single Sn adatom on bare CoSi2(111), ending in a Si-Co-Si trilayer by transition-state theory on RPBE with r2SCAN+rVV10's prefactor (remark: the same calculation in r2SCAN+rVV10 missed its lab check on barriers) -> Γ_hop per path in the easiest direction at 25 °C 22 s⁻¹, Γ_hop per path in the easiest direction at 100 °C 3500 s⁻¹, Γ_hop per path in the easiest direction at 250 °C 1.1e+06 s⁻¹, Γ_hop per path in the easiest direction at 400 °C 2.8e+07 s⁻¹
ZnTe (F-43m), As on Zn's site, charge +1, no free-carrier scattering, 1e20 defects/cm³ by HSE06 (partly with r2SCAN force constants) + T-matrix and Boltzmann transport (remark: the same calculation in r2SCAN missed its lab check on dopants that give free carriers; from a small supercell, whose images affect the defect strongly) -> LTC at 300 K with the defect modelled solely by its mass difference ΔM 17.9 W/m-K
fluorinated monoclinic HfO2 (-111) with 18.3 fluorine atoms per square nanometre, after 4.6 replacements per square nanometre of an O atom by 2 fluorine atoms, one impact of a neutral 25 eV Ar atom, incident along the normal, on a line that passes 0.85 Å from F 2.1 Å below the top and 1.61 Å from Hf 2.9 Å below the top, slab at 0 K, depths below the host's highest atom, negative above it by r2SCAN molecular dynamics (remark: the total energy wasn't well conserved; one trajectory, not a mean) -> potential energy change at 1.2 fs -0.03 eV, potential energy change at 7.1 fs -0.04 eV, potential energy change at 13 fs -0.03 eV, potential energy change at 18.9 fs 0.16 eV, potential energy change at 24.8 fs 1.20 eV, potential energy change at 30.9 fs 5.16 eV
MgZnSe2 (P-4m2), Pd on Zn's site, an ordered alloy, with the pure elements as reservoirs by HSE06 (remark: a hybrid suits this metal reservoir poorly; not checked against measurements) -> defect formation energy at mid-gap 2.33 eV, favoured charge state with the Fermi energy at the middle of the band gap 0.00 e, E_form at the VBM (q = +1) 1.91 eV, E_form at the VBM (q = 0) 2.33 eV, E_form at the VBM (q = -1) 3.89 eV, E_form at the VBM (q = -2) 6.78 eV
non-crystalline In-Ga oxide of metal composition In:Ga = 2:1, O atom (bonded to 4 In at 2.11 to 2.37 Å), defect-free, quenched sample 8 by LAK on r2SCAN geometries (remark: such values missed their lab check; a learned potential made the glass) -> ¹⁷O NMR quadrupolar coupling parameter C_Q 1.81 MHz
ordered Hf0.5Zr0.5O2 (Pc), (V_O–La_Zr) defect complex, on the O site with 1 Hf + 2 Zr neighbours at a mean 2.11 Å, net spin 0 μB at charge -1 and 1 μB at charge -2 by HSE06 (remark: one charge is never the lowest (negative U); the host also self-traps holes; such energies were too low in their lab check) -> photon energy of vertical emission on hole capture at charge -2, if radiative 4.39 eV
Si1 Ti1 (Pnma), Os_Ti defect by optB86b-vdW on r2SCAN geometries (remark: not checked against measurements) -> Os impurity formation energy, referenced to bulk Os and bulk Ti 2.13 eV
non-crystalline Ga-Zn oxide of metal composition Ga:Zn = 5:1, O atom (of a hydroxyl; neighbours Ga at 1.85 Å (which has 4 O), Zn at 2.01 Å (5 O); H at 0.966 Å; 0.97 Å from the defect) at interstitial H (charge +1; as a hydroxyl; nearest metals Ga at 2.5 Å, Zn at 2.6 Å, Ga at 2.8 Å, Ga at 3.4 Å and Zn at 3.5 Å), 1 eV broadening, energy scale calibrated to ZnO's measured peak by r2SCAN with half a core hole (remark: such values missed their lab check; a learned potential made the glass; includes a lasting rearrangement of the glass) -> O K-edge onset energy (σ = 0.25 Mb) 534.09 eV, normalized first moment of the O K-edge XAS spectrum over 528–548 eV 540.53 eV, energy of the 1st of 4 peaks in the oxygen K-edge X-ray absorption spectrum 538.4 eV, O K-edge XAS peak position (peak 2 of 4) 540.2 eV, O K-edge photoabsorption peak location (no. 3 of 4) 542.5 eV, energy position of peak 4 of 4 in the O K-edge X-ray absorption near-edge structure 546.9 eV
reaction H2* → 2 H* on Ru(10-15) precovered with 1.8 chd per nm², 1.69 nm² cell, chd: 1,3-cyclohexadiene by rev-vdW-DF2 (remark: this method missed its lab check on clean surfaces' barriers) -> reverse barrier height, Eb,rev, from products at infinite separation on the surface 0.74 eV, transition-state energy relative to the gas-phase reactant -0.54 eV
non-crystalline In-Ga oxide of metal composition In:Ga = 1:5, Ga atom (bonded to 4 O; 3.13 Å from the defect) at interstitial H (charge -1; as a hydroxyl; nearest metals Ga at 2.6 Å, Ga at 2.7 Å, Ga at 2.8 Å, Ga at 2.9 Å and Ga at 3.0 Å) by HSE06 on r2SCAN geometries (remark: such values missed their lab check; a learned potential made the glass; metals trap two of the electrons, and in HSE06 such forms are almost never as stable as charge +1; includes a lasting rearrangement of the glass) -> C_Q(⁷¹Ga) 15.8 MHz
single Au adatom on Mo(110) with both in-plane lattice constants reduced by 3% by PBEsol (remark: not checked against measurements) -> minimum activation energy for surface diffusion by hopping 0.234 eV
clean, distorted cubic TaN(100) surface, surface Ta atom (bonded to 5 N, and to Pt of the adsorbate; 0.5 Å below the adsorbate-free surface's top heavy atom) beside intact adsorbed Pt(MeCp)Me3, coverage 0.65 per nm² by RPBE ΔSCF on r2SCAN+rVV10 geometries (remark: its lab check passed, but had no case like this; the thin slab distorts; the surface is metastable, as it has a lower form; partly dissociated, with a bond stretched by over 18%; the slab is probably too thin, so it may be 0.4 eV off; its calibration, in a metal, may not carry over) -> EB(Ta 4f7/2) (EF = 0, calibrated to one experimental line) 23.94 eV
clean r-TiO2(110), reaction NH3 → NH2* + H* (dissociative adsorption), 1.15 nm² cell by ωB97M-V//r2SCAN+rVV10 (remark: not checked against measurements; sensitive to the slab's thickness) -> reactant adsorption energy (negative if bound) -1.42 eV, ΔE_rxn from the separated reactants to the product -0.75 eV
Si–Si bond scission by OH⁻ in water for the silicon model cluster Si(SiH3)(OH)2–SiH3, no further explicit waters, etchant at 1 mol/L, associative path by ωB97M-V/C-PCM//B3LYP-D4 (remark: this method missed its lab check; with so few waters the separated reactants lie too high, so the etchant seems too reactive) -> ΔGRC relative to isolated reactants (T = 25 °C) -77.6 kJ/mol, Gibbs free energy of the first transition state (Si-O bond formation) relative to the separated reactants at 25 °C -29.8 kJ/mol, Gibbs free energy of the first intermediate (adduct) relative to the separated reactants at 25 °C -75.2 kJ/mol, ΔG‡ of TS2 (Si–Si scission, 25 °C) measured from the separated reactants -77.3 kJ/mol, G(INT2) − G(separated reactants) at 25 °C (bond broken, new group on the center) -110.5 kJ/mol, ΔG(separated reactants → H-transfer TS3) at 25 °C -100.5 kJ/mol
wet-etch step in which HF and H3O⁺ in water jointly break the Hf-O bond of the HfO2 cluster model HfF3-OHf(OH)3, 3 further explicit waters, etchant at 1 mol/L, its parts already together, an alternative to the lowest path found, a path on which the metal first binds the new group by r2SCAN-D4/SMD//B3LYP-D4 (remark: this method missed its lab check; a structure keeps a stray imaginary mode; the metal has fewer neighbors than in many solids, so may react far more easily than its film; the metal may hold too few waters; ωB97M-V's barriers on metals are below measured ones; forms with a further bridge, which can be much lower, were left out) -> ΔG‡(25 °C, largest rise from reactants or any earlier minimum) 49.4 kJ/mol
amorphous 2:1:1 indium-gallium-zinc oxide, O atom (bonded to 3 In; 3.39 Å from the defect) at an O vacancy holding one H (charge -1; as H on metal; the missing O was bonded to 1 In, 1 Ga and 1 Zn; nearest metals Ga at 1.5 Å, In at 1.8 Å, Zn at 2.1 Å, In at 3.6 Å and In at 3.6 Å) by LAK on r2SCAN geometries (remark: such values missed their lab check; a learned potential made the glass; it may ionize in a larger cell; metals trap two of the electrons, and in HSE06 such forms are almost never as stable as charge +1) -> ¹⁷O NMR quadrupolar coupling parameter C_Q 5.18 MHz
hydroxylated β-Ga2O3(010) (5.8 terminal OH/nm², 5.8 bridging OH/nm²), surface Ga atom (bonded to 5 O, and to F of the adsorbate; 1.9 Å below the adsorbate-free surface's top heavy atom; Ga-O 1.88 to 2.07 Å, Ga-adsorbate F 2.14 Å) beside intact adsorbed MoF6, coverage 0.73 per nm² by r2SCAN ΔSCF on r2SCAN+rVV10 geometries (remark: its lab check passed, but had no case like this; its calibration, in a metal, may not carry over; at best metastable, as a reacted form is lower; a bond of the surface opens) -> Ga 2p3/2 binding energy (referenced to the vacuum level of the adsorbate-free surface, calibrated to one measured line) 1122.59 eV
amorphous Si30B8O72 (borosilicate glass, 4 B : 15 Si), reaction B-O + HCl → B-Cl + H-O of one molecule with one B-O bond, at one 1.37 Å bond picked for a low product, with the attacked B bonded to 3 O, and the leaving O to 2 B at an angle of 130° to the bond by r2SCAN on r2SCAN+rVV10 geometries (remark: not checked against measurements; the glass is a bond-switching model) -> ΔE(free molecule + empty glass → pre-reaction complex) -0.21 eV
non-crystalline Ga-Zn oxide of metal composition Ga:Zn = 1:5, Zn atom (bonded to 4 O; 2.62 Å from the defect) at an O vacancy holding one H (charge +1; as H on metal; the missing O was bonded to 1 Ga and 3 Zn; nearest metals Ga at 1.8 Å, Zn at 2.1 Å, Zn at 2.6 Å, Zn at 2.8 Å and Ga at 3.2 Å) by HSE06 on r2SCAN geometries (remark: such values missed their lab check; a learned potential made the glass) -> ⁶⁷Zn quadrupole coupling C_Q (eQV_zz/h) 33.9 MHz
reaction NiCp(NO)* → Ni(cyclo[CCHCHCHCH])(NO)* + H* on Ni/Si-terminated NiSi(010) (axes b < a < c) by rev-vdW-DF2 -> dTS(C-H), breaking bond 1.52 angstrom, magnitude of the TS imaginary frequency with the slab atoms held fixed 1339 cm-1, net atomic Bader charges summed over the adsorbate in the transition state -2.28 e, zero-point energy correction to the forward activation energy -0.21 eV
β-Si3N4 (P6_3/m), Rh_i defect, charge +1, spin 1, about S6 symmetry, nucleus: Si with 4 N at 1.71 to 1.76 Å, 2.81 Å from the atom with the most spin, mean of 6 alike by DD-PBE0 on HSE06 geometries (remark: the isotropic part lacks core polarization) -> isotropic hyperfine constant a(²⁹Si) 0.67 MHz, ²⁹Si anisotropic HFCC A_aniso (A∥ = A_iso + 2A_aniso) -0.56 MHz
thermal ALD of TiN on N/Ti-terminated TiN(100) using Ti(C6H6)2, H2 and NH3 in sequence, doses: 10 Pa for 2 s then 100 Pa for 10 s then 100 Pa for 10 s, with 5 s purges by a mean-field microkinetic model on r2SCAN+rVV10//rev-vdW-DF2 (worse than guessing on published processes) (remark: this model missed its lab check; the model lacks some of a nitride's states, so a lack of growth may be false; growth from the precursor alone may be false; the model has no sink for the precursor's carbon, so any that stays limits growth; near this end, the lack of growth may be false, as a ligand can't leave in the model) -> onset temperature of the ALD window in a scan from 50 to 400 °C 300 °C
zinc-blende GaP (F-43m), Si on Ga's site next to interstitial H, charge +1, spin 1/2, about C3v symmetry, nucleus: Ga with 4 P at 2.34 to 2.35 Å, 2.34 Å from the atom with the most spin, mean of 3 alike by DD-PBE0 on HSE06 geometries (remark: this charge is never the stable one) -> Voronoi spin population of the atom 0.004 electrons
an antiparallel bilayer of GaSe-type AlSe on SnS2 midway between AbC AccA and AbC BaaB stacking, sites lettered from the bottom, anions in capitals, strained to a common lattice by optB86b-vdW (remark: not checked against measurements; sensitive to the choice of valence shells) -> energy relative to AbC AccA stacking 18.40 meV per unit cell, interlayer spacing d (between the facing atomic planes) 3.228 angstrom